Calculated properties

SevenNet-l3i5 (machine-learned potential) predicts that FeMn$_2$S$_4$ [C2/m, monoclinic] has a bulk elastic modulus of 99 GPa. MACE-MPA-0 (machine-learned potential) predicts that Ti6C [P-31m] has a bulk elastic modulus of 133 GPa. Measurements on Li (Im-3m) find a bulk modulus of 11.5 GPa (compressibility). DFT-PBEsol gives Li [I4/mmm] a bulk elastic modulus of 14 GPa. DFT (r2SCAN) gives TiZnSn [P6$_3$/mmc, hexagonal] (remark: doubtful: the cell is unstable against strain in DFT) a bulk elastic modulus of 97 GPa. DFT-PBEsol predicts that NaHgPbSb [F$\bar{4}$3m, cubic] has a bulk elastic modulus of 38 GPa. PET-OMAD-S (machine-learned potential) predicts that Rb2InH5 [P4/mmm] (on the lattice of K2InH5) has a bulk elastic modulus of 23 GPa. SevenNet-l3i5 (machine-learned potential) predicts that Ti2Co2Cu2PbAl [P-4m2] has a bulk elastic modulus of 133 GPa. PET-OMat-S (machine-learned potential) predicts that W3Nb3Pt2 [Pmm2] has a bulk elastic modulus of 239 GPa. AM05 predicts that CsRbHg$_2$SbP [P$\bar{3}$m1, trigonal] has a bulk elastic modulus of 28 GPa. DFT-PBEsol predicts that Ti$_2$V$_3$Fe [R$\bar{3}$m, rhombohedral] has a bulk elastic modulus of 185 GPa. rVV10 predicts that carbon disulfide [P4$_2$/mnm, tetragonal] has a bulk elastic modulus of 8 GPa. PET-MAD-S 1.6 (machine-learned potential) gives Ir$_3$Rh$_3$Pt$_2$Al$_8$ [C2/m, monoclinic] (remark: doubtful: it relaxed to a cell whose proportions differ from the given one's by over 8%) a bulk elastic modulus of 180 GPa.